First-principles data

We ran r2SCAN meta-GGA on the (11-20) surface of HgGa4As4S [R3m] (4.0 Å film) (remark: doubtful: the cells may differ in a second way, such as a distortion that only some of them made, so their differences needn't come from the stated change) and found that its electron affinity is 3.77 eV.
We ran r²SCAN+D3(BJ)-ATM on TiV2 (110) [#139] (film 6.4 angstroms in thickness) and found that its electronic density of states near the Fermi level (within about 0.2 eV) is 1.681 states/eV per atom.
We ran HSE06 hybrid DFT on the (110) surface of Nb2WMo8 [C2/m] (9.3 Å film) (remark: doubtful: it includes the strain energy of another functional's geometry) and found that its surface energy γ is 3.61 J m⁻².
When a neutral vacant Sb site (8-fold site) in AgLaSb2 [#129] (supercell size: 32 atoms) is calculated with r2SCAN meta-GGA (remark: doubtful), the electronic density of states near the Fermi level (within about 0.4 eV) is 0.276 states/eV per atom.
We ran DFT-LDA on a neutral native Ca interstitial in CaZn [#63] (supercell size: 24 atoms) and found that its electronic density of states near the Fermi level (within about 0.4 eV) is 0.757 states/eV per atom.
We ran rev-vdW-DF2 on an atomically thin sheet of alpha-Cl2Mg [#166] (4-layer) and found that its cleaving energy is 0.20 J m⁻².
When YRhPdIn [F-43m] is calculated with r²SCAN+D3(BJ)-ATM+SOC, the formation energy is -0.82 eV atom⁻¹.
When Al-site Ge (next to 8 Al and 4 Ti) in AgAl5Ti2 [#123] (1 of 20 replaced) is calculated with BEEF-vdW, the electronic density of states near the Fermi level (within about 0.4 eV) is 0.462 states/eV per atom.